Simulation summary

Formula, Case, Theory, Remark, Result
amorphous Ga-Zn oxide (Ga:Zn = 5:1), "Ga atom (bonded to 5 O; 3.27 Å from the defect) (the lower in coupling of 2 such) at an O vacancy (charge 0; the missing O was bonded to 3 Ga; nearest metals Ga at 1.5 Å, Ga at 1.5 Å, Ga at 2.4 Å, Ga at 2.9 Å and Ga at 3.3 Å)", LAK on r2SCAN geometries, such values missed their lab check; a learned potential made the glass, quadrupole coupling C_Q of ⁷¹Ga 13.7 MHz
amorphous InGaZnO4 of low density (4.75 g/cm³), "Ga atom (neighbours O at 1.85, 1.86, 1.86 and 1.86 Å; nearest metal In at 2.97 Å; 3.5 Å from the defect) at an O vacancy holding one H (charge 0; as H on metal; the missing O was bonded to 1 In, 1 Ga and 1 Zn; nearest metals In at 2.1 Å, Zn at 2.1 Å, Ga at 3.0 Å, Ga at 3.5 Å and Zn at 3.7 Å)", LAK on r2SCAN geometries, not checked against measurements; a learned potential made the glass; the isotropic part lacks core polarization; this form is never the stable one in HSE06, isotropic ⁶⁹Ga hyperfine coupling 51.9 MHz; principal ⁶⁹Ga hyperfine value (smallest in size) 50.4 MHz; principal ⁶⁹Ga hyperfine value (middle in size) 51.6 MHz; principal ⁶⁹Ga hyperfine value (largest in size) 53.5 MHz